LaTiGe3 (space group P63/mmc) / HSE06+SOC / intrinsic carrier density at 300 K: 1.2e+21 cm⁻³ / intrinsic carrier density at 600 K: 1.3e+21 cm⁻³ / intrinsic carrier density at 900 K: 1.4e+21 cm⁻³
La6MnSn2S14 (space group P3) / DFT (r2SCAN) / single-axis rms displacement u_rms (La, 0 K): 0.038 angstrom / single-axis rms displacement u_rms (Mn, 0 K): 0.052 angstrom / single-axis rms displacement u_rms (Sn, 0 K): 0.038 angstrom / single-axis rms displacement u_rms (S, 0 K): 0.054 angstrom
Al2GeTe (space group I-42d), 300 K / r2SCAN+rVV10 / a-axis lattice thermal conductivity of a single 100 nm grain: 7.9 W m⁻¹ K⁻¹ / grain-interior phonon thermal conductivity parallel to b at 100 nm grain size: 7.9 W m⁻¹ K⁻¹ / lattice thermal conductivity along the c axis within a single 100 nm grain: 7.3 W m⁻¹ K⁻¹
cobalt diphosphide (space group P21/c) / HSE06+SOC / intrinsic electrical conductivity divided by the relaxation time at 600 K: 0.0087 ×10¹⁸ per Ω m s / intrinsic electrical conductivity divided by the relaxation time at 900 K: 0.22 ×10¹⁸ per Ω m s
Ba2Fe3O8 (space group P-1) / r2SCAN+U / square root of the a-axis mean-square displacement of O at 298 K: 0.094 angstrom / b-axis RMS displacement of O at 298 K: 0.098 angstrom / rms displacement of O along c at 298 K: 0.099 angstrom
CaNbO2N (space group Pmc21) / DFT (r2SCAN) (remark: signs depend on the cell's orientation) / electro-optic tensor element r33: 35.3 pm/V / electro-optic tensor element r51: 13.6 pm/V / electro-optic tensor element r42: 12.5 pm/V / electro-optic tensor element r23: 11.2 pm/V / electro-optic tensor element r13: 10.7 pm/V
rhombohedral perovskite praseodymium orthoaluminate, 600 K / DFT (r2SCAN) / phonon thermal conductivity along the a axis: 4.2 W m⁻¹ K⁻¹ / κ_lat (b axis): 4.2 W m⁻¹ K⁻¹ / lattice thermal conductivity along the c axis: 5.6 W m⁻¹ K⁻¹
ZrTi2Ni2Pd2As4 (space group Pm) / r2SCAN+SOC (remark: The undoped crystal's own electrons and holes change the coefficient by 10 μV/K or more up to 10²⁰ per cm³ at 300 K, up to 10²¹ at 600 K and up to 10²¹ at 900 K, and the second set's often at heavier doping and lower temperature too. Those values, of which some even have their sign reversed, hang on the overlap, and on giving electrons and holes the same relaxation time. r2SCAN can close a real gap) / thermoelectric power of the undoped crystal at 300 K: -14 μV K⁻¹ / thermoelectric power of the undoped crystal at 600 K: -8 μV K⁻¹ / thermoelectric power of the undoped crystal at 900 K: -1 μV K⁻¹
Lu5Y11O24 (space group P1) / DFT (r2SCAN) (remark: signs depend on the cell's orientation) / optical-phonon contribution to the Pockels tensor element r31: -0.11 pm/V / optical-phonon contribution to the Pockels tensor element r21: -0.07 pm/V / optical-phonon contribution to the Pockels tensor element r32: -0.07 pm/V / optical-phonon contribution to the Pockels tensor element r62: -0.04 pm/V / optical-phonon contribution to the Pockels tensor element r53: -0.02 pm/V / optical-phonon contribution to the Pockels tensor element r22: 0.04 pm/V
Cu2CdSiTeS3 (space group Cm) / HSE06+SOC / intrinsic thermopower at 900 K with a scattering rate proportional to the density of states: -926 μV K⁻¹
titanium(IV) sulfide (space group R-3m) / r2SCAN+rVV10 (remark: has imaginary modes; may be too low, without LO-TO splitting) / maximum phonon frequency: 403 cm⁻¹
Ga2P3O9F3 (space group P63/m), p-type conduction / HSE06+SOC (remark: The holes are so heavy that they may hop rather than move in bands, which the calculation assumes) / Seebeck coefficient S at T = 300 K and doping concentration 1e+18 cm⁻³: 788 μV K⁻¹ / Seebeck coefficient S at T = 300 K and doping concentration 1e+19 cm⁻³: 589 μV K⁻¹ / Seebeck coefficient S at T = 300 K and doping concentration 1e+20 cm⁻³: 391 μV K⁻¹ / Seebeck coefficient S at T = 300 K and doping concentration 1e+21 cm⁻³: 193 μV K⁻¹
MgMnGe2O6 (space group C2/c), at 600 K / r2SCAN+U / median mean free path (MFP) of heat-conducting phonons: 20 nm / median velocity of the phonons responsible for heat conduction: 3.3 km s⁻¹ / median relaxation time τ of the heat carriers: 5.0 ps
Tl2Se3 (space group C2/c) / r2SCAN+rVV10 / ΔE_hull: 36 meV per atom / crystal binding energy relative to isolated atoms: 2.82 eV atom⁻¹ / calculated density: 7.78 g/cm3 / ΔHf (incl. SOC): -0.209 eV atom⁻¹
gamma-silver(I) iodide / hybrid DFT (HSE06) / electronic part of the relative permittivity (εel): 4.41 / refractive index: 2.10 / optical birefringence: 0.000 / reflectance R (hν < Eg): 0.126 / electronic polarisability: 8.79 Å³ per formula unit [measured: electronic permittivity 4.9 (zincblende), refractive index 2.22 (sphalerite, at 589 nm); AgI (iodyrite, P63mc): size of the birefringence 0.01 (single crystal, at 589 nm)]
arsenic(V) sulfide (space group C2/c) / r2SCAN+rVV10 and r2SCAN / ⟨ħω_LO⟩: 30 meV
C8H14O12Sr2 (space group P21/c) / r2SCAN+rVV10 / gravimetric heat capacity at constant volume (298 K): 0.872 J/(g K)
Yb(OH)2Cl (space group P21/m) / r2SCAN+rVV10 (remark: without LO-TO splitting) / highest optical phonon frequency at Γ: 3684 cm⁻¹
AgCuCdSiTe4 (space group I-4), p-type conduction / r2SCAN+SOC (remark: The undoped crystal's own electrons and holes change the coefficient by 10 μV/K or more up to 10¹⁸ per cm³ at 600 K and up to 10¹⁹ at 900 K, and the second set's often at heavier doping and lower temperature too. Those values, of which some even have their sign reversed, hang on the gap, and on giving electrons and holes the same relaxation time. r2SCAN usually makes a gap too narrow. HSE06 gives these bands a gap of 0.96 eV) / maximum S²σ/τ at 600 K for abs(S) ≥ 100 μV/K: 18 ×10¹⁰ W/(m K² s)
K(HF)(H2PO4) (space group P21/c), p-type conduction / r2SCAN+SOC (remark: The holes are so heavy that they may hop rather than move in bands, which the calculation assumes) / Seebeck coefficient S at T = 300 K and doping concentration 1e+18 cm⁻³: 729 μV K⁻¹ / Seebeck coefficient S at T = 300 K and doping concentration 1e+19 cm⁻³: 531 μV K⁻¹ / Seebeck coefficient S at T = 300 K and doping concentration 1e+20 cm⁻³: 333 μV K⁻¹ / Seebeck coefficient S at T = 300 K and doping concentration 1e+21 cm⁻³: 139 μV K⁻¹
pentatitanium trisilicide (space group I4/mcm) / DFT (r2SCAN) / percent change in lattice parameter a per 1% change in volume: 0.27 / % change in c per 1% change in cell volume: 0.47
caesium difluorophosphate (space group Pnma) / DFT (r2SCAN) / Fröhlich α (electrons): 4.72 / polaron binding energy E_pol (electron): 129 meV / effective mass of the electron polaron: 1.8 mₑ / ⟨ħω_LO⟩: 25 meV
Cs2KRhF6 (space group Fm-3m), electron carriers / HSE06+SOC / Seebeck coefficient S at T = 600 K and doping concentration 1e+18 cm⁻³: -777 μV K⁻¹ / Seebeck coefficient S at T = 600 K and doping concentration 1e+19 cm⁻³: -578 μV K⁻¹ / Seebeck coefficient S at T = 600 K and doping concentration 1e+20 cm⁻³: -380 μV K⁻¹ / Seebeck coefficient S at T = 600 K and doping concentration 1e+21 cm⁻³: -183 μV K⁻¹
tin(IV) sulfide (space group Fd-3m) / DFT (r2SCAN) / maximum phonon frequency: 340 cm⁻¹ / maximum ωLO(Γ): 336 cm⁻¹ / average phonon frequency: 209 cm⁻¹ / TD derived from the average phonon frequency: 402 K / largest phonon band gap: 14 cm⁻¹ / ZPE: 38.9 meV per atom